Calculated properties

m-zirconium(IV) oxide, Hf_i diffusion, path: the lowest for long-range travel along one line, charge +4
functional: r2SCAN meta-GGA
remark: a rival form or path lies close; not checked against measurements
migration volume (positive if pressure raises the barrier): 11.4 Å³
slope of the migration barrier with tensile biaxial strain in the (001) plane: 109 meV/%
slope of the migration barrier with tensile strain under uniaxial stress along [100]: -96 meV/%

Si(100)(2×1) with two Cl atoms per dimer (one on each Si), etch step (*Si)2(*SiCl)SnCl + Cl2(g) → (*Si)(*SiCl)SnCl2 + *SiCl (Cl2 breaking the Sn-Si back bond; Sn in place of the reacting Si atom), cell area 1.18 nm²
functional: transition-state theory on HSE06-D3(BJ)//r2SCAN+rVV10
remark: r2SCAN+rVV10 missed its lab check on barriers; a higher saddle may lie on the way; a lower path may exist
log10 of the rate of crossing the barrier in s⁻¹ (from the gas at 1 Torr, per free site, 25 °C): -7.2
log10 of the rate of crossing the barrier in s⁻¹ (from the gas at 1 Torr, per free site, 250 °C): -3.2
log10 of the rate of crossing the barrier in s⁻¹ (from the gas at 1 Torr, per free site, 600 °C): -1.0
log10 of the rate constant of crossing the barrier in s⁻¹ (from the adsorbed state, 25 °C): -0.6
log10 of the rate constant of crossing the barrier in s⁻¹ (from the adsorbed state, 250 °C): 4.6

decomposition of adsorbed CHCCH to adsorbed CHC and adsorbed CH on the W(110) surface
functional: non-spin-polarized r2SCAN+rVV10//rev-vdW-DF2
remark: the same calculation in rev-vdW-DF2 missed its lab check; these minima needn't be the lowest
forward barrier from the local minimum just before the transition state: 0.360 eV
reverse barrier from the local minimum just after the transition state: 1.042 eV

S solute at the Σ9 (114)[1-10] STGB in bcc Mo, interstitial site, solute coverage 4.75 atoms/nm²
functional: PBEsol + Landauer transport
remark: the same calculation in r2SCAN missed its lab check on pure metals' clean boundaries; the solute changed the boundary's structure; may not be converged
specific resistance added to the clean boundary's: 0.319 fΩ m²
specific resistance: 1.16 fΩ m²
mean electron reflection probability: 59.4 %
Landauer conductance per area: 0.5134 ×10¹⁵ S/m²

4-atom Ni nanocluster on Ru(0001) with O occupying 25% of the hcp hollows in a (2×2) superstructure, unreacted with the surface
functional: RPBE
remark: the same calculation in r2SCAN+rVV10 missed its lab check; rests on an intact structure that is metastable against reacting with the surface
energy of the heaped or upright form less the flat-lying form: 0.62 eV

short-circuited Ru(0001)/Pca2_1-Hf0.5Zr0.5O2(111)/Ru(0001) heterostructure, 6 cation planes thick, ordered alloy, hcp Ru strained to fit the film, abrupt single-domain model, polarization counted from cubic fluorite, with Al in place of all the outermost cations and 1/2 O removed for each outermost cation at its top interface
functional: PBEsol with a finer k-mesh on r2SCAN+rVV10 geometries
remark: not checked against measurements
energy difference between the polarities (polarized up minus down): -0.19 J/m²

SiO2 (silicon(IV) oxide) [P3121], α-quartz structure, uniaxial tension along [10-11], all other stress components relaxed
functional: DFT (PBEsol)
remark: the same calculation in r2SCAN missed its lab check; the indices depend on the axes' setting, which may be turned 180° about c from the usual one
ideal tensile strength (first peak of the true stress): 46.9 GPa

V_N near the Si3N4/GaN interface on the polar faces of GaN, GaN(0001)/a-Si3N4, Ga face, interface 1, 3.7 Å into a-Si3N4, site coordinated by 3 Si
functional: TASK
remark: one site in one model; shallow levels aren't counted; the defect moves or rebonds away from this site; includes a wider rearrangement of the stack
stable charge with the Fermi level at the VBM of GaN: 1 e
stable charge with the Fermi level at the CBM of GaN: -1 e